{"formula": "α-Al2O3(1-102) after hydroxylation, with 4.1 OH/nm² in terminal and 4.1 OH/nm² in bridging positions", "case": "surface Al atom (bonded to 5 O, and to Cl of the adsorbate; 1.7 Å below the adsorbate-free surface's top heavy atom; one of 2 alike) beside intact adsorbed HfCl4, surface coverage 0.82 nm⁻²", "xc": "r²SCAN on r²SCAN+rVV10 geometries", "remark": "a bond of the surface opens", "Bader charge on Al in the ground state [e]": 2.50, "Bader charge on Al in the core-hole state, including the charge of the hole [e]": 2.89, "spread of the Al 2p3/2 initial-state shifts across like atoms (highest minus lowest) [eV]": 0.14}